Simulation summary

| Formula | Space group | Case | Method | Remark | Result |
|---|---|---|---|---|---|
| La<sub>4</sub>MnOS<sub>6</sub> | P6<sub>3</sub>mc, #186 | neutral S vacancy defect (5-fold site), calculated in a cell of 24 atoms | DFT (r2SCAN) | not the ground state; doubtful: a label or description may not fit the structure that was computed | mean outward shift of the defect site's first shell of neighbours 0.090 Å |
| Rb3MgH5 | I4/mcm | Ga substituting for Mg, 1 in 4 | vdW-DF3-opt1 | - | substitution energy 1.69 eV |
| Sr<sub>2</sub>ZnPBi | Cmc2<sub>1</sub>, #36 | - | DFT (LDA) | doubtful: it includes the strain energy of another functional's geometry | formation energy -0.83 eV/atom |
| Pb<sub>6</sub>S<sub>5</sub>(110) surface | C2/m, #12 | 17.6 Å slab | DFT (r2SCAN) | - | density of states within about 0.2 eV of the Fermi level 0.257 states/eV per atom |
| LaI<sub>3</sub> (lanthanum triiodide) | Cmcm, #63 | nanosheet, 2 monolayers | rVV10 | - | ionization energy 6.02 eV |
| YScPd<sub>2</sub>Ga<sub>2</sub>(11-20) surface | P-3m1, #164 | 8.8 Å slab | hybrid DFT (HSE06) | - | calculated band gap 0.00 eV |
| TiWCo<sub>4</sub>Ni<sub>2</sub> | Pmm2, #25 | - | DFT (r2SCAN) | - | density of states within about 0.4 eV of the Fermi level 0.499 states/eV per atom; spin polarisation near the Fermi level -51.27 %; largest spin moment on one atom 0.923 μB |
| Ca<sub>2</sub>Al<sub>2</sub>Se<sub>5</sub> | P-3m1, #164 | Te incorporated on the Se sublattice (6-fold site), substitution level 1/20 | r²SCAN+D3(BJ) | - | calculated widest gap near the Fermi level 1.120 eV; calculated gap between filled and empty levels 1.120 eV |